Calculations on 1T-TaS2 (P-3m1, no. 164) with optB88-vdW yield a mean density of states in a window of roughly ±0.4 eV centred on E_F of 0.481 states/eV per atom.

With HSE06, we obtain for Zn on the Cu site in Au2CuIn2Sn (P-4m2, no. 115) (1 of 4 replaced) a mean density of states in a window of roughly ±0.4 eV centred on E_F of 0.309 states/eV per atom.

Calculations on YCu6Ga6 (C2/m, no. 12) with r2SCAN+SOC yield a mean density of states in a window of roughly ±0.4 eV centred on E_F of 0.239 states/eV per atom.

With HISS, we obtain for Ga on the Zn site in Cu4Zn3 (R-3, no. 148) (1 of 12 replaced) a mean density of states in a window of roughly ±0.4 eV centred on E_F of 0.206 states/eV per atom.

With rVV10, we obtain for TaW3Se5Te3 (P3m1, no. 156) a mean density of states in a window of roughly ±0.4 eV centred on E_F of 0.286 states/eV per atom.

Calculations on Ga substituting for In (site 2 of 3) in La3In5 (Cmcm) (10% Ga) with AM05 yield a mean density of states in a window of roughly ±0.4 eV centred on E_F of 0.779 states/eV per atom.

With AM05, we obtain for Ag substituting for Ni (site 3 of 5) in Ni12ZnSb3 (P4/mmm) (8.33% Ag) a mean density of states in a window of roughly ±0.4 eV centred on E_F of 0.803 states/eV per atom.

With LDA, we obtain for Sn on the Al site in Ag7Al (Fm-3m, no. 225) (1 of 4 replaced) a mean density of states in a window of roughly ±0.4 eV centred on E_F of 0.260 states/eV per atom.

Calculations on Hg on the In site in InBi (P-6m2, no. 187) (1 of 18 replaced) with r2SCAN+SOC (remark: doubtful: the cells may differ in a second way, such as a distortion that only some of them made, so their differences needn't come from the stated change) yield a mean density of states in a window of roughly ±0.4 eV centred on E_F of 0.488 states/eV per atom.

Calculations on Cl on the C site (site 2 of 2) in Ti5C4N (R-3m, no. 166) (1 of 16 replaced) with HSE06 yield a mean density of states in a window of roughly ±0.4 eV centred on E_F of 0.202 states/eV per atom.

With r2SCAN+rVV10, we obtain for Ag3Cu7 (R-3m) a mean density of states in a window of roughly ±0.4 eV centred on E_F of 0.277 states/eV per atom.

Calculations on Ge on the Si site (next to 3 Co and 1 Ni) in Hf2CoNiSi2 (R3m, no. 160) (1 of 8 replaced) with PBEsol yield a mean density of states in a window of roughly ±0.4 eV centred on E_F of 1.013 states/eV per atom, an electron spin polarization in an energy window around E_F of -9.16 %, a net spin magnetic moment per cell of 2.227 Bohr magnetons and a maximum atom-resolved spin moment of 0.294 Bohr magnetons.